Simulation summary

We ran r²SCAN on Ba3MgSi2O8(10-10) surface [No. 147] and found that its ionization potential is 5.61 eV.
We ran r2SCAN+rVV10 on BaCaCuGaO3Se(0 0 1) surface [No. 129] and found that its semilocal ionisation energy is 1.48 eV and its semilocal electron affinity is 0.35 eV.
We ran r2SCAN+rVV10 on Al4CO4 [No. 36] and found that its density is 2.75 g/cm³, its energy above competing phases is 65 meV/atom and its cohesive energy is 6.28 eV/atom.
We ran HSE06 on MgNi7Ge4O16 [R-3m] and found that its energy of formation is -1.74 eV per atom.
We ran r²SCAN on La2WO6 [No. 19] and found that its shear modulus is 47 GPa and its Young's modulus is 125 GPa.
When Ba5CuAs3 [No. 193] is calculated with vdW-DF-cx, the energy of formation is -0.92 eV per atom.
We ran r²SCAN on the (100) surface of LaIrSi3 [I4mm] and found that its work function is 4.02 eV.
We ran r²SCAN on La3YTi2O10 [No. 6] and found that its density is 5.30 g/cm³, its energy above competing phases is 23 meV/atom and its cohesive energy is 7.03 eV/atom.
We ran r2SCAN+U+rVV10 on Ni4MnRe2As4TeO26 [No. 143] (remark: the magnetic order is undecided) and found that its largest atomic moment is 2.50 μB, its magnetisation is 0.08 T and its lead of parallel spins over the best other order is -4.8 meV per magnetic atom.
When Mg2InAl3Te4Se4 [No. 1] is calculated with r2SCAN+rVV10, the net moment is 0.00 μB per atom.
When Bi3O4F [No. 197] is calculated with GGA-PBEsol, the density is 8.89 g/cm³ and the energy above competing phases is 15 meV/atom.
We ran r2SCAN+rVV10 on Sr4Ca3Cd4Sb4Te5(0001) surface [No. 166] and found that its surface energy is 0.54 J/m².